Computed values

Cu15Fe3Sc16AlTiO38N (space group P3, trigonal) by r2SCAN+U → E(lowest collinear) − E(noncollinear) 24.8 meV per magnetic atom, non-collinear energy gain ΔE at fixed cell and atomic positions 29.1 meV per magnetic atom, stabilisation energy of non-coplanar magnetic order with respect to the lowest-energy planar or collinear order 0.0 meV per magnetic atom, stabilisation energy of the lowest-energy order found (collinear or non-collinear) with respect to the candidate's own magnetic order 24.8 meV per magnetic atom, spin-spin angle θ_ij of the nearest noncollinear pair 120 deg, net magnetisation per magnetic atom with non-collinear spins allowed 0.00 Bohr magnetons
iron chromium oxide Fe3CrO6 (space group Ia-3, cubic) by r2SCAN+U → E(lowest collinear) − E(noncollinear) 4.9 meV per magnetic atom, non-collinear energy gain ΔE at fixed cell and atomic positions 6.8 meV per magnetic atom, stabilisation energy of non-coplanar magnetic order with respect to the lowest-energy planar or collinear order 1.8 meV per magnetic atom, stabilisation energy of the lowest-energy order found (collinear or non-collinear) with respect to the candidate's own magnetic order 4.9 meV per magnetic atom, spin-spin angle θ_ij of the nearest noncollinear pair 144 deg, net magnetisation per magnetic atom with non-collinear spins allowed 0.00 Bohr magnetons